Relaxed structures from a DFT study of an In vacancy near the interface of HfO2 on In-terminated InAs(001)

They can include metastable forms and reference structures, such as a clean host or a free molecule. Learned potentials proposed many of the starting structures, and made any amorphous part.

A periodic cell (As40H2Hf42In47O95, charge +3), relaxed in r2SCAN:
226
Lattice="12.2171 0 0 0 12.2171 0 -0.5656 0.4822 28.2393" pbc="T T T"
O 0.834 0.739 0.043
In 5.865 3.236 0.11
In 11.979 2.757 0.192
In 8.629 6.895 0.406
In 9.293 11.908 0.426
In 2.861 0.178 0.664
In 2.782 6.549 0.721
As 1.207 4.65 1.641
As 10.705 7.966 1.621
As 7.307 4.905 1.669
As 4.556 8.07 1.811
As 7.369 10.804 1.791
As 10.355 1.627 1.85
As 4.555 1.734 1.939
As 1.332 10.677 1.979
In 2.879 3.34 3.198
In 8.794 3.315 3.188
In 11.985 6.22 3.183
In 9.061 9.313 3.214
In 12.01 0.099 3.28
In 5.914 6.416 3.317
In 5.989 0.154 3.396
In 2.976 9.331 3.455
As 1.407 1.689 4.733
As 10.403 4.779 4.759
As 7.537 7.835 4.824
As 7.43 1.774 4.885
As 4.275 4.954 4.872
As 1.477 7.627 4.872
As 10.49 10.828 4.865
As 4.439 10.912 4.951
In 11.684 2.863 5.947
In 5.831 3.312 6.337
In 5.953 9.3 6.329
In 12.083 9.252 6.305
In 8.915 0.127 6.368
In 2.81 0.169 6.383
As 2.762 6.158 6.447
In 8.92 6.248 6.383
As 4.281 7.71 7.711
As 4.329 1.741 7.87
As 10.478 1.651 7.905
As 7.361 4.781 7.891
As 10.499 7.778 7.859
As 1.329 10.799 7.857
As 7.429 10.805 7.939
In 8.929 3.253 9.327
In 5.816 6.295 9.397
In 2.847 9.267 9.374
In 11.989 12.255 9.377
In 5.854 12.363 9.381
In 8.964 9.274 9.477
In 3.098 2.97 9.796
In 11.666 6.664 9.884
As 7.413 1.721 10.797
As 1.176 1.656 10.921
As 4.379 10.781 10.905
As 10.333 4.757 11.009
As 4.275 4.907 11.044
As 7.34 7.787 10.984
As 10.599 10.703 10.99
As 1.36 7.9 11.116
In 8.863 12.239 12.201
In 5.978 3.318 12.342
In 2.793 12.312 12.376
In 11.892 3.209 12.472
In 8.81 6.294 12.635
In 5.936 9.385 12.6
In 2.726 6.337 12.766
In -0.068 9.419 12.849
As 4.469 1.659 13.641
As 10.166 1.671 13.721
As 7.719 10.757 13.966
As 1.22 4.572 14.084
As 7.305 4.693 14.158
As 10.53 7.647 14.153
As 4.278 7.987 14.175
As 1.478 11.105 14.276
In 6.001 12.35 15.105
In 3.119 3.156 15.267
In 11.742 0.454 15.357
In 8.506 2.707 15.525
In 11.474 5.551 15.534
In 5.576 6.136 15.506
In 9.48 9.31 15.895
O 3.901 4.933 16.046
In 3.226 9.745 15.972
O 11.074 10.781 16.036
O 10.038 4.133 16.128
O 5.128 10.829 16.215
O 6.68 1.711 16.412
O 2.742 1.693 16.615
O -0.136 2.035 16.766
H 8.07 9.353 16.876
O 9.448 1.675 17.173
O 1.566 9.267 17.306
O 10.848 8.368 17.527
O 5.608 6.358 17.641
O 8.421 6.567 17.646
O 11.77 5.377 17.68
Hf 10.703 3.235 17.837
O 4.133 9.06 17.812
Hf -0.244 10.151 17.753
Hf 1.455 1.709 18.022
Hf 3.857 5.312 18.072
Hf 5.682 10.38 18.178
Hf 5.835 1.836 18.266
O 4.69 3.381 18.275
O 0.771 11.957 18.263
O 2.273 3.931 18.54
Hf 10.22 6.721 18.514
O 7.529 11.412 18.523
O 4.907 12.305 18.482
O 10.108 10.889 18.605
O 2.284 6.556 18.689
Hf 9.08 0.501 18.805
Hf 7.066 6.825 18.999
O 6.905 8.9 19.011
O 9.741 4.618 19.146
Hf 2.583 8.687 19.093
O 7.557 2.052 19.242
O 0.106 3.1 19.194
Hf 0.764 5.177 19.439
O 10.025 2.145 19.635
O 2.587 1.3 19.676
O 0.459 9.628 19.674
Hf 8.629 9.975 19.737
O 2.891 10.615 19.737
O 9.02 7.792 19.863
O 4.357 5.132 20.041
O 11.757 6.889 19.956
O 7.229 5.091 20.074
Hf 3.465 3.237 20.227
O 4.334 7.926 20.182
O 5.33 10.474 20.234
Hf 8.459 3.517 20.32
O 5.048 1.921 20.402
Hf 1.223 11.518 20.415
Hf 4.236 12.148 20.448
O 11.723 12.537 20.554
O 8.993 11.867 20.745
O 2.137 4.93 20.986
Hf 11.538 2.388 21.099
O 1.84 7.875 21.112
O 10.221 9.551 21.239
Hf -0.06 8.429 21.27
O -0.295 4.559 21.375
Hf 3.462 6.526 21.421
O 6.874 7.32 21.467
Hf 5.611 8.923 21.492
O 7.67 9.782 21.699
O 1.232 2.543 21.815
O 2.65 12.181 21.828
O 5.805 12.374 21.887
O 9.725 3.245 21.985
O 6.977 3.303 22.021
O 8.876 5.867 22.039
Hf 8.873 7.97 22.014
Hf 10.569 11.526 22.081
O 0.406 10.476 22.162
O 3.729 2.932 22.267
Hf 6.899 5.324 22.321
O 4.995 5.622 22.516
Hf 5.511 1.988 22.584
O 10.854 7.456 22.641
O 11.198 1.177 22.705
Hf 10.564 5.116 22.797
O 4.23 8.077 22.778
Hf 1.416 4.485 22.88
Hf 7.153 11.429 23.141
Hf 2.321 1.474 23.21
O 5.581 10.135 23.22
O 2.734 5.893 23.325
O 9.036 12.278 23.413
O 0.088 5.665 23.824
Hf 9.838 1.972 23.96
O 8.609 8.074 23.979
O 10.846 10.64 24.037
O 4.08 1.085 24.101
O 6.69 1.079 24.08
O 11.11 3.532 24.114
O 1.892 3.177 24.318
O 6.858 5.378 24.344
O 1.027 0.449 24.357
Hf 4.539 6.166 24.434
Hf 0.737 10.611 24.355
Hf 4.272 9.285 24.549
O 9.833 5.754 24.675
O 0.392 8.605 24.675
O 2.75 10.605 24.722
Hf 10.601 7.849 24.795
O 8.39 3.05 24.876
O 7.764 10.55 24.947
O 5.767 7.849 25.073
O 3.204 7.675 25.252
O 10.626 0.976 25.522
O 4.149 4.571 25.456
Hf 9.611 11.224 25.633
Hf 11.593 4.833 25.701
Hf 7.49 8.606 25.713
Hf 7.011 1.851 25.926
Hf 8.256 4.905 25.859
O 9.729 9.158 26.043
O 5.069 10.492 26.038
Hf 3.932 12.296 25.987
Hf 1.36 7.391 26.067
O 1.379 5.362 26.171
O 11.536 6.842 26.243
Hf 0.323 1.015 26.279
Hf 2.529 3.689 26.281
O 0.214 11.124 26.309
O 2.419 1.446 26.545
O 8.204 0.505 26.639
O 0.274 3.141 26.561
O 8.108 6.781 26.619
O 5.266 1.356 26.697
O 6.921 3.672 26.956
O 10.043 4.348 26.965
H 2.932 6.722 27.387
O 1.032 8.467 27.723
O 6.959 8.941 27.669
O 10.082 11.194 27.665
O 3.547 11.534 27.87
O 3.325 4.071 28.011
In -0.412 10.011 28.112
In 5.211 10.149 28.178

A periodic cell (As40H2Hf42In47O95, charge +3), relaxed in r2SCAN:
226
Lattice="12.2171 0 0 0 12.2171 0 -0.5656 0.4822 28.2393" pbc="T T T"
O 0.853 0.725 0.053
In 11.921 2.737 0.162
In 8.658 6.873 0.379
In 9.299 11.89 0.428
In 2.845 0.092 0.691
In 2.792 6.491 0.7
As 1.126 4.684 1.632
As 7.297 4.79 1.571
As 10.694 7.963 1.638
As 4.472 8.103 1.816
As 7.368 10.785 1.791
As 4.623 1.648 1.92
As 10.345 1.608 1.857
As 1.289 10.644 2.021
In 2.631 2.972 2.874
In 6.208 6.628 3.015
In 8.833 3.336 3.212
In 9.047 9.306 3.244
In 11.986 0.109 3.335
In 11.923 6.232 3.263
In 2.878 9.271 3.549
In 5.967 12.266 3.461
As 1.337 1.712 4.798
As 7.485 1.695 4.844
As 10.421 4.724 4.804
As 7.493 7.844 4.897
As 10.477 10.812 4.884
As 1.358 7.615 5
As 4.399 10.84 4.99
In 12.037 3.267 6.315
In 8.981 0.127 6.425
In 2.814 0.179 6.372
As 2.856 6.147 6.361
In 8.97 6.245 6.373
In 12.007 9.279 6.426
In 5.872 9.265 6.46
In 6.162 2.922 6.698
As 4.154 7.702 7.849
As 10.522 1.729 7.873
As 7.374 4.835 7.934
As 1.304 4.931 7.881
As 10.425 7.801 7.918
As 1.301 10.861 7.889
As 4.252 1.726 7.954
As 7.41 10.825 7.966
In 8.991 3.269 9.387
In 5.82 12.358 9.443
In 11.971 12.351 9.42
In 2.791 3.35 9.476
In 5.754 6.287 9.485
In 11.955 6.409 9.536
In 2.756 9.323 9.477
In 8.942 9.289 9.525
As 7.418 1.727 10.796
As 1.238 1.732 10.88
As 10.402 4.83 10.967
As 7.327 7.791 11.006
As 10.604 10.726 10.986
As 4.362 10.788 10.961
As 4.254 4.845 11.068
As 1.282 7.865 11.104
In 8.883 12.259 12.206
In 5.968 3.307 12.342
In 11.892 3.214 12.418
In 2.782 12.386 12.362
In 8.855 6.297 12.602
In 5.927 9.372 12.634
In 2.738 6.358 12.714
In -0.073 9.403 12.823
As 4.47 1.669 13.666
As 10.178 1.697 13.724
As 1.216 4.59 14.047
As 7.718 10.777 13.965
As 7.317 4.703 14.134
As 10.527 7.66 14.162
As 4.264 7.979 14.192
As 1.48 11.11 14.243
In 5.995 12.359 15.112
In 11.765 0.454 15.328
In 3.09 3.176 15.251
In 8.502 2.73 15.513
In 11.487 5.553 15.519
In 5.577 6.12 15.496
In 9.449 9.354 15.847
In 3.215 9.756 15.959
O 11.059 10.801 16.042
O 10.046 4.145 16.132
O 3.9 4.929 16.063
O 5.128 10.829 16.219
O 6.675 1.719 16.424
O 2.737 1.718 16.62
O -0.148 2.026 16.775
H 8.102 9.366 16.918
O 9.425 1.694 17.182
O 1.559 9.276 17.306
O 10.847 8.383 17.542
O 5.608 6.356 17.644
O 8.422 6.564 17.645
O 11.772 5.385 17.684
Hf -0.259 10.152 17.742
Hf 10.698 3.237 17.828
O 4.123 9.067 17.815
Hf 1.449 1.714 18.021
Hf 3.859 5.317 18.077
Hf 5.676 10.38 18.173
Hf 5.83 1.84 18.265
O 4.688 3.388 18.303
O 0.775 11.96 18.273
Hf 10.224 6.729 18.499
O 7.523 11.413 18.531
O 4.903 12.307 18.485
O 2.27 3.936 18.555
O 10.108 10.908 18.619
O 2.28 6.559 18.693
Hf 9.071 0.51 18.803
Hf 7.066 6.824 18.992
O 6.897 8.897 19.01
Hf 2.573 8.69 19.084
O 0.1 3.105 19.198
O 9.735 4.616 19.151
O 7.546 2.052 19.258
Hf 0.76 5.183 19.435
O 10.019 2.143 19.642
O 2.576 1.298 19.683
O 0.455 9.635 19.673
Hf 8.627 9.977 19.724
O 2.89 10.612 19.748
O 9.016 7.791 19.863
O 11.75 6.89 19.958
O 4.351 5.14 20.059
O 7.22 5.091 20.081
Hf 3.46 3.244 20.231
O 4.323 7.925 20.189
O 5.327 10.474 20.236
Hf 8.46 3.518 20.32
O 5.036 1.92 20.416
Hf 1.221 11.528 20.396
Hf 4.232 12.146 20.446
O 11.712 12.537 20.558
O 8.974 11.866 20.763
O 2.129 4.94 20.999
Hf 11.533 2.392 21.093
O 1.83 7.875 21.122
O 10.215 9.554 21.241
Hf -0.066 8.432 21.259
O -0.299 4.561 21.378
Hf 3.451 6.533 21.431
O 6.864 7.32 21.467
Hf 5.601 8.924 21.487
O 7.664 9.774 21.694
O 1.227 2.548 21.82
O 2.647 12.185 21.833
O 5.809 12.372 21.881
O 9.724 3.245 21.991
O 6.968 3.304 22.027
O 8.863 5.865 22.047
Hf 8.865 7.968 22.003
Hf 10.567 11.526 22.074
O 0.404 10.481 22.163
O 3.725 2.937 22.278
Hf 6.881 5.327 22.303
O 4.982 5.637 22.54
Hf 5.506 1.989 22.573
O 10.845 7.455 22.637
O 11.205 1.177 22.705
Hf 10.56 5.122 22.788
O 4.213 8.096 22.785
Hf 1.406 4.489 22.883
Hf 7.165 11.422 23.105
Hf 2.314 1.473 23.204
O 5.587 10.14 23.22
O 2.729 5.891 23.354
O 9.041 12.282 23.432
O 0.081 5.677 23.828
Hf 9.86 1.971 23.958
O 8.603 8.07 23.975
O 10.849 10.636 24.04
O 4.077 1.089 24.106
O 6.676 1.066 24.081
O 11.121 3.538 24.112
O 1.892 3.181 24.322
O 6.848 5.372 24.343
Hf 0.743 10.614 24.337
O 1.014 0.45 24.353
Hf 4.527 6.169 24.458
Hf 4.274 9.3 24.545
O 9.828 5.751 24.671
O 0.392 8.608 24.672
O 2.756 10.626 24.731
Hf 10.595 7.853 24.784
O 8.397 3.038 24.871
O 7.765 10.546 24.93
O 5.76 7.854 25.072
O 3.203 7.692 25.268
O 10.627 0.975 25.535
O 4.143 4.595 25.539
Hf 9.607 11.22 25.619
Hf 11.58 4.839 25.698
Hf 7.489 8.612 25.698
Hf 8.242 4.91 25.83
Hf 7.031 1.841 25.899
O 9.722 9.157 26.04
O 5.087 10.527 26.029
Hf 3.944 12.328 25.979
Hf 1.351 7.397 26.056
O 1.36 5.366 26.18
O 11.522 6.85 26.239
Hf 0.326 0.992 26.286
Hf 2.484 3.681 26.28
O 0.229 11.113 26.312
O 2.413 1.432 26.526
O 8.188 0.485 26.645
O 0.26 3.134 26.563
O 8.112 6.781 26.601
O 5.247 1.464 26.718
O 6.93 3.669 26.928
O 10.034 4.345 26.962
H 2.964 6.687 27.38
O 1.038 8.445 27.728
O 6.951 8.922 27.666
O 10.089 11.188 27.658
O 3.568 11.537 27.86
O 3.233 3.988 28.059
In -0.411 10 28.108
In 5.223 3.561 28.169
In 5.227 10.154 28.161

A periodic cell (As40H2Hf42In47O95, charge +2, net moment 1 μB), relaxed in r2SCAN:
226
Lattice="12.2171 0 0 0 12.2171 0 -0.5656 0.4822 28.2393" pbc="T T T"
O 0.815 0.709 0.034
In 5.849 3.214 0.147
In 11.956 2.732 0.19
In 8.483 6.87 0.423
In 9.264 11.922 0.428
In 2.826 0.173 0.674
In 2.709 6.589 0.759
As 10.574 7.995 1.555
As 1.206 4.622 1.658
As 7.241 4.885 1.742
As 7.328 10.823 1.784
As 10.319 1.642 1.851
As 4.523 8.038 1.873
As 4.512 1.721 1.97
As 1.198 10.701 1.988
In 11.541 5.967 2.864
In 2.831 3.277 3.31
In 8.783 3.302 3.268
In 8.972 9.319 3.252
In 3.061 9.605 3.327
In 5.97 0.158 3.438
In 11.936 0.165 3.371
In 5.832 6.354 3.44
As 1.343 1.684 4.81
As 10.413 4.725 4.843
As 7.422 1.758 4.923
As 7.487 7.814 4.857
As 10.422 10.84 4.858
As 4.242 4.856 5.003
As 4.464 10.91 5.058
In -0.091 9.243 6.176
In -0.118 3.259 6.314
In 2.812 0.208 6.447
In 8.965 0.174 6.421
In 8.973 6.308 6.413
As 2.78 6.382 6.359
In 5.957 9.25 6.449
In 5.865 3.263 6.452
As 10.575 7.821 7.841
As 1.337 10.768 7.848
As 4.359 1.714 7.946
As 10.578 1.711 7.863
As 7.443 4.772 7.913
As 1.455 4.86 7.858
As 4.33 7.631 7.875
As 7.476 10.811 7.971
In 9.031 3.237 9.36
In 2.847 9.268 9.43
In -0.183 12.302 9.379
In 5.885 12.353 9.421
In 2.889 3.267 9.482
In 5.913 6.221 9.507
In -0.165 6.363 9.458
In 9.048 9.257 9.477
As 7.469 1.712 10.802
As 1.286 1.688 10.871
As 10.472 4.81 10.919
As 4.424 10.762 10.934
As 7.429 7.782 11.009
As 10.659 10.711 10.976
As 4.315 4.83 11.055
As 1.343 7.835 11.067
In 8.941 12.249 12.195
In 6.007 3.287 12.339
In 2.832 12.341 12.341
In 11.94 3.196 12.384
In 8.945 6.272 12.583
In 5.977 9.343 12.609
In 2.789 6.339 12.69
In -0.016 9.369 12.787
As 4.502 1.645 13.657
As 10.223 1.694 13.716
As 1.252 4.576 14.03
As 7.75 10.774 13.95
As 7.361 4.696 14.12
As 10.583 7.652 14.164
As 4.308 7.962 14.182
As 1.517 11.084 14.23
In 6.023 12.342 15.11
In 3.114 3.153 15.236
In 11.807 0.441 15.313
In 8.529 2.724 15.497
In 11.526 5.538 15.513
In 5.611 6.099 15.49
In 9.451 9.377 15.791
In 3.235 9.738 15.946
O 11.077 10.8 16.033
O 10.074 4.139 16.124
O 3.93 4.907 16.051
O 5.153 10.815 16.218
O 6.688 1.705 16.424
O 2.744 1.706 16.615
O -0.138 2.015 16.775
H 8.15 9.334 16.921
O 9.431 1.696 17.177
O 1.568 9.27 17.302
O 10.867 8.373 17.549
O 5.617 6.347 17.641
O 8.426 6.554 17.647
O 11.783 5.38 17.684
Hf -0.257 10.137 17.734
Hf 10.709 3.231 17.825
O 4.129 9.06 17.81
Hf 1.459 1.708 18.018
Hf 3.866 5.306 18.062
Hf 5.68 10.374 18.174
Hf 5.837 1.827 18.257
O 4.696 3.376 18.297
O 0.782 11.955 18.28
O 2.276 3.928 18.541
Hf 10.23 6.726 18.495
O 7.527 11.408 18.521
O 4.904 12.299 18.485
O 10.113 10.902 18.61
O 2.289 6.551 18.689
Hf 9.076 0.504 18.793
Hf 7.072 6.82 18.993
O 6.903 8.894 19.008
O 9.74 4.606 19.144
Hf 2.576 8.687 19.078
O 0.106 3.101 19.201
O 7.55 2.044 19.252
Hf 0.765 5.173 19.432
O 10.024 2.134 19.639
O 2.588 1.3 19.681
O 0.458 9.627 19.67
Hf 8.633 9.972 19.721
O 2.894 10.605 19.747
O 9.02 7.786 19.864
O 4.354 5.134 20.042
O 11.752 6.877 19.961
O 7.227 5.089 20.082
Hf 3.47 3.238 20.222
O 4.329 7.925 20.185
O 5.332 10.471 20.239
Hf 8.46 3.513 20.311
O 5.045 1.914 20.416
Hf 1.219 11.517 20.393
Hf 4.233 12.142 20.449
O 11.72 12.535 20.569
O 8.985 11.863 20.744
O 2.133 4.92 20.988
Hf 11.529 2.387 21.099
O 1.83 7.867 21.112
O 10.214 9.549 21.235
Hf -0.067 8.423 21.257
O -0.302 4.555 21.389
Hf 3.452 6.523 21.414
O 6.869 7.32 21.474
Hf 5.602 8.919 21.492
O 7.664 9.78 21.7
O 1.218 2.538 21.823
O 2.643 12.178 21.827
O 5.798 12.367 21.894
O 9.712 3.246 21.988
O 6.968 3.3 22.026
Hf 8.866 7.972 22.01
O 8.868 5.87 22.052
Hf 10.559 11.524 22.073
O 0.397 10.469 22.163
O 3.72 2.928 22.273
Hf 6.892 5.321 22.316
O 4.987 5.622 22.514
Hf 5.503 1.986 22.58
O 10.849 7.457 22.646
O 11.176 1.179 22.709
Hf 10.555 5.114 22.803
O 4.215 8.075 22.781
Hf 1.409 4.48 22.881
Hf 7.142 11.421 23.135
Hf 2.312 1.468 23.203
O 5.572 10.129 23.227
O 2.725 5.891 23.326
O 9.023 12.268 23.421
O 0.078 5.655 23.834
Hf 9.809 1.973 23.952
O 8.602 8.077 23.983
O 10.828 10.626 24.032
O 4.067 1.076 24.109
O 6.681 1.079 24.081
O 11.079 3.532 24.129
O 1.873 3.169 24.322
O 6.843 5.375 24.345
Hf 0.72 10.602 24.334
O 1.016 0.44 24.351
Hf 4.531 6.16 24.43
Hf 4.256 9.28 24.547
O 9.818 5.759 24.686
O 0.388 8.6 24.683
O 2.729 10.594 24.715
Hf 10.593 7.849 24.794
O 8.368 3.052 24.884
O 7.748 10.545 24.955
O 5.759 7.849 25.062
O 3.198 7.666 25.269
O 10.607 0.976 25.515
O 4.133 4.564 25.451
Hf 9.595 11.226 25.624
Hf 11.575 4.831 25.709
Hf 7.476 8.599 25.712
Hf 6.985 1.851 25.929
Hf 8.237 4.902 25.865
O 9.728 9.159 26.05
O 5.036 10.492 26.043
Hf 3.907 12.293 25.985
Hf 1.352 7.382 26.075
O 1.366 5.356 26.18
O 11.526 6.841 26.247
Hf 0.307 1.01 26.261
Hf 2.519 3.683 26.281
O 0.181 11.122 26.294
O 2.399 1.444 26.543
O 8.185 0.511 26.636
O 0.253 3.133 26.568
O 8.068 6.774 26.633
O 5.247 1.337 26.708
O 6.897 3.671 26.969
O 10.024 4.351 26.972
H 2.885 6.723 27.438
O 0.999 8.475 27.725
O 6.884 8.928 27.66
O 10.049 11.2 27.666
O 3.497 11.521 27.872
O 3.317 4.052 28.01
In -0.459 9.999 28.071
In 5.175 10.165 28.188

A periodic cell (As40H2Hf42In47O95, net moment 1 μB), relaxed in r2SCAN:
226
Lattice="12.2171 0 0 0 12.2171 0 -0.5656 0.4822 28.2393" pbc="T T T"
O 0.893 0.717 0.058
In 5.903 3.27 0.222
In 12.037 2.75 0.259
In 8.638 6.893 0.431
In 9.308 11.909 0.453
In 2.861 0.11 0.777
In 2.775 6.536 0.764
As 10.712 7.955 1.645
As 1.222 4.639 1.706
As 7.379 4.901 1.745
As 4.56 8.056 1.842
As 7.378 10.804 1.808
As 10.377 1.612 1.883
As 4.559 1.718 1.969
As 1.304 10.66 2.075
In 2.863 3.273 3.298
In 8.882 3.309 3.326
In 11.949 6.195 3.26
In 9.067 9.303 3.261
In 12.003 0.125 3.412
In 6.007 0.153 3.448
In 5.937 6.409 3.371
In 2.993 9.318 3.525
As 1.358 1.717 4.833
As 7.43 1.767 4.948
As 10.517 4.7 4.887
As 4.3 4.926 4.887
As 1.468 7.618 4.896
As 7.558 7.828 4.876
As 10.49 10.794 4.93
As 4.466 10.907 5.003
In 8.951 0.143 6.433
In 2.859 0.237 6.418
In 5.792 3.269 6.441
In 9.016 6.246 6.406
In 12.07 9.2 6.408
In 5.996 9.311 6.409
In -0.019 3.297 6.496
As 2.767 6.132 6.452
As 4.296 7.702 7.728
As 10.538 1.686 7.87
As 7.397 4.775 7.901
As 1.348 10.822 7.87
As 4.129 1.922 8.005
As 10.672 7.582 7.978
As 7.457 10.815 8.015
In 8.983 3.223 9.342
In 2.305 3.636 9.328
In 5.76 0.228 9.364
In 5.792 6.236 9.422
In 2.816 9.233 9.397
In 11.988 12.306 9.395
In 0.085 5.942 9.482
In 9.065 9.159 9.473
As 7.407 1.705 10.783
As 1.23 1.7 10.874
As 4.182 4.803 10.945
As 4.382 10.772 10.892
As 10.401 4.771 10.951
As 1.303 7.79 11.03
As 7.358 7.751 10.968
As 10.618 10.682 10.972
In 8.887 12.231 12.162
In 5.907 3.296 12.259
In 2.8 12.35 12.309
In 11.858 3.146 12.405
In 8.873 6.258 12.566
In 2.8 6.351 12.642
In 5.939 9.346 12.565
In -0.045 9.338 12.753
As 4.457 1.653 13.649
As 10.165 1.638 13.741
As 7.701 10.77 13.934
As 1.21 4.587 13.994
As 7.289 4.663 14.086
As 10.536 7.637 14.145
As 4.293 7.963 14.179
As 1.499 11.063 14.207
In 5.986 12.351 15.099
In 3.052 3.164 15.216
In 11.803 0.419 15.305
In 8.493 2.716 15.493
In 11.497 5.528 15.501
In 5.583 6.089 15.482
In 9.418 9.393 15.745
In 3.223 9.735 15.94
O 11.06 10.784 16.037
O 10.042 4.13 16.126
O 3.901 4.898 16.058
O 5.139 10.822 16.227
O 6.664 1.694 16.434
O 2.713 1.715 16.608
O -0.163 1.997 16.781
H 8.17 9.339 16.934
O 9.402 1.697 17.192
O 1.561 9.264 17.308
O 5.607 6.332 17.644
O 10.871 8.358 17.559
O 11.768 5.369 17.684
O 8.418 6.544 17.656
Hf -0.273 10.12 17.736
Hf 10.69 3.223 17.823
O 4.123 9.056 17.811
Hf 1.44 1.699 18.021
Hf 3.855 5.291 18.064
Hf 5.671 10.37 18.179
Hf 5.829 1.818 18.271
O 4.684 3.363 18.305
O 0.775 11.944 18.283
O 2.264 3.92 18.548
Hf 10.225 6.721 18.5
O 7.519 11.403 18.534
O 4.894 12.292 18.496
O 10.108 10.897 18.617
O 2.283 6.545 18.689
Hf 9.07 0.498 18.805
Hf 7.061 6.81 18.997
O 6.898 8.887 19.009
Hf 2.572 8.68 19.079
O 0.094 3.092 19.201
O 9.733 4.597 19.151
O 7.54 2.036 19.27
Hf 0.754 5.164 19.434
O 10.017 2.126 19.649
O 2.581 1.29 19.678
O 0.452 9.62 19.674
Hf 8.629 9.964 19.729
O 2.89 10.595 19.755
O 9.017 7.784 19.866
O 4.347 5.122 20.046
O 11.749 6.871 19.966
O 7.224 5.082 20.084
Hf 3.457 3.227 20.233
O 4.334 7.918 20.186
O 5.328 10.464 20.246
Hf 8.456 3.507 20.326
O 5.033 1.903 20.427
Hf 1.214 11.509 20.398
Hf 4.228 12.134 20.462
O 11.717 12.529 20.574
O 8.988 11.855 20.753
O 2.126 4.921 20.986
Hf 11.526 2.383 21.105
O 1.833 7.865 21.112
O 10.215 9.542 21.243
Hf -0.064 8.421 21.267
O -0.303 4.548 21.389
Hf 3.455 6.516 21.413
O 6.873 7.312 21.48
Hf 5.608 8.912 21.5
O 7.666 9.773 21.701
O 1.223 2.532 21.82
O 2.637 12.178 21.83
O 5.8 12.359 21.902
O 9.716 3.241 21.995
O 6.964 3.295 22.034
O 8.874 5.861 22.047
Hf 8.87 7.964 22.017
Hf 10.564 11.517 22.087
O 0.395 10.46 22.169
O 3.719 2.933 22.278
Hf 6.898 5.314 22.335
O 4.993 5.621 22.512
Hf 5.497 1.975 22.596
O 11.183 1.174 22.713
O 10.854 7.451 22.651
Hf 10.555 5.103 22.813
O 4.223 8.069 22.783
Hf 1.41 4.478 22.883
Hf 2.31 1.465 23.223
O 5.582 10.12 23.236
Hf 7.149 11.421 23.156
O 2.726 5.891 23.316
O 9.032 12.265 23.424
O 0.081 5.648 23.837
Hf 9.837 1.953 23.989
O 8.604 8.067 23.982
O 4.077 1.069 24.094
O 6.691 1.073 24.088
O 11.096 3.521 24.133
O 10.839 10.628 24.052
O 1.872 3.173 24.321
O 1.014 0.431 24.355
O 6.855 5.366 24.351
Hf 4.529 6.157 24.428
Hf 0.725 10.598 24.37
Hf 4.267 9.269 24.563
O 9.827 5.748 24.686
O 0.388 8.592 24.697
O 2.744 10.59 24.719
Hf 10.596 7.836 24.806
O 8.384 3.04 24.886
O 7.757 10.542 24.964
O 5.762 7.832 25.078
O 3.193 7.66 25.259
O 4.136 4.546 25.412
O 10.639 0.958 25.537
Hf 11.585 4.816 25.722
Hf 7.484 8.592 25.729
Hf 9.61 11.211 25.658
Hf 7.005 1.837 25.947
Hf 8.256 4.887 25.89
O 9.714 9.141 26.049
Hf 3.911 12.274 26.002
Hf 1.356 7.377 26.1
O 5.048 10.458 26.062
O 1.375 5.345 26.189
Hf 0.346 1.005 26.304
Hf 2.543 3.675 26.289
O 11.532 6.829 26.256
O 0.226 11.111 26.327
O 2.425 1.458 26.49
O 8.217 0.501 26.648
O 0.262 3.127 26.586
O 8.099 6.767 26.631
O 5.277 1.285 26.692
O 6.911 3.655 26.974
O 10.03 4.346 26.971
H 2.912 6.72 27.414
O 1.03 8.459 27.744
O 6.957 8.928 27.675
O 10.09 11.184 27.677
O 3.512 11.523 27.874
O 3.385 4.075 27.984
In -0.395 10.019 28.175
In 5.206 10.141 28.214
